DFT results

Q: What does DFT-PBEsol give for monoclinic Au2AgZn (Pm, no. 6)?
A: The mean atomic volume is 16.2 Å³/atom.

Q: What does PET-OMat-S (machine-learned potential) give for tetragonal NaInO2 (I-42d, no. 122) (remark: doubtful: it relaxed to a cell whose proportions differ from the given one's by over 8%)?
A: The mean atomic volume is 16.5 Å³/atom.